crystal, space group, case, theory, E_surf [J/m^2]
(100) ZnGa₂GeN₄ surface, Pmn2₁, -, r2SCAN+rVV10, 2.2
(103) TiPd₂ surface, I4/mmm, -, r2SCAN, 1.9
Hf2TlC, P63/mmc, (10-11) surface, r2SCAN, 2.0
ScIn24Al7N32, P1, (-111) surface, r2SCAN, 1.5